Computed values

Formula, Theory, C-H bond length in the transition state (breaking bond) [Å], r(H···O) of the newly forming bond in the transition structure [Å], TS imaginary mode frequency with a frozen slab (absolute value) [cm-1], Total net Bader charge of the adsorbed species in the TS geometry [e], ZPVE correction to the forward barrier height [eV]
CHCH(O)CHC* + O* → CCHCH(C)O* + OH* step on the (0001) surface of Ru, rev-vdW-DF2, 1.51, 1.29, 1647, -1.98, -0.15